Ti2GeO6 (P-31m)
functional: HSE
calculated band gap Eg: 2.80 eV

AsInTeZn (R3m)
functional: HSE
calculated smallest valence-to-conduction band separation at the same k-point: 0.91 eV
calculated band gap including spin-orbit coupling: 0.71 eV
mass density: 5.52 g/cm^3
decomposition energy ΔEd (compound minus competing phases): 14 meV/atom